Simulation summary

Task: estimate the B3PW91 result for WCrMg6N8 (space group Cm) (remark: doubtful: it includes the strain energy of another functional's geometry).
Answer: energy of mixing from Mg3CrN4 and Mg3WN4 in the C2/m structure 9.325 meV/atom